Calculated properties

When SnGe5S2Se4 in C2/m is calculated with PET-MAD-S 1.6 (machine-learned potential), the formation energy is -0.20 eV/atom.

When Sc6MnTeSe in P-62m is calculated with GGA-PBEsol, the formation energy is -0.70 eV/atom.

We ran GGA-PBEsol on MoP2 (molybdenum diphosphide) in Pa-3 and found that its formation energy is 0.22 eV/atom.

When CsInSe2 in C2/c is calculated with HSE (remark: doubtful: it includes the strain energy of another functional's geometry), the formation energy is -1.05 eV/atom.

When LuAsSb in P4/nmm is calculated with DFT-LDA (remark: doubtful: it includes the strain energy of another functional's geometry), the formation energy is -0.70 eV/atom.

We ran r²SCAN on MnAl2PbO6 in R3 (remark: not the ground state) and found that its formation energy is -2.34 eV/atom.

When Nb5Mn4Cu in P4/mmm is calculated with MACE-MPA-0 (machine-learned potential), the formation energy is -0.07 eV/atom.

When Hf3TaAl2C2 in P-3m1 (P-3m1 ordered phase, 17% dissimilar pairs) is calculated with HSE (remark: doubtful: it includes the strain energy of another functional's geometry), the formation energy is -0.79 eV/atom.

When MgCd3SeTe3 in Amm2 is calculated with GGA-PBEsol, the formation energy is -0.52 eV/atom.

When MoCuCo in P21/m is calculated with MACE-MPA-0 (machine-learned potential), the formation energy is 0.15 eV/atom.

When La2Pt3ZnSb4 in P-4m2 is calculated with WC (remark: doubtful: it includes the strain energy of another functional's geometry), the formation energy is -0.71 eV/atom.

When Ba2PdO2F2 in I4/mmm is calculated with SCAN+rVV10 (remark: doubtful: it includes the strain energy of another functional's geometry), the formation energy is -2.87 eV/atom.